When the (1 1 0) LaNbN$_{2}$ surface (Pnma, #62) is calculated with r²SCAN, the surface energy γ is 1.55 J/m².